With PBEsol, we obtain for the band of the O-H stretch of OH bonded to Sn (3 modes per cell) at the reacting site before the step Sn-O-H* + HfCl4 → Sn-O-HfCl3* + HCl (earlier: SnCl4 binds at O-H and loses Cl as HCl, then H2O replaces the grafted group's Cl with OH, releasing HCl (three times)) on OH-terminated α-cristobalite SiO2(101) with 4.9 single Si-OH groups per nm² (1.6 nm² cell) (remark: not checked against measurements) an infrared intensity (per cell, field normal to the surface) of 68 km/mol.